{"formula": "bare TiN(100) modified by 2:1 O-for-N replacement (11.2/nm²)", "case": "recoil ejection of TiO from the surface, single trajectory, E_recoil = 11.08 eV, whole-group kick of TiO (shared ligands counted) outward along the normal, 4 Ti-O + 2 O-Ti anchoring bonds, Ti depth 0.44 Å below the highest atom, 0.71 nm² cell at 0 K", "xc": "r²SCAN molecular dynamics", "z(9.19 fs) − z(0) for TiO [Å]": 0.52, "z(19.46 fs) − z(0) for TiO [Å]": 1.05, "z(30.88 fs) − z(0) for TiO [Å]": 1.56, "z(44.63 fs) − z(0) for TiO [Å]": 2.07, "z(61.09 fs) − z(0) for TiO [Å]": 2.55, "z(83.55 fs) − z(0) for TiO [Å]": 3.05}